| Compound | Symmetry | Case | Method | Volume [Å³/atom] |
|---|---|---|---|---|
| monoclinic Cu2SiS3 | Cc | -1.5% biaxial strain in the (001) plane | DFT (r2SCAN) | 17.1 |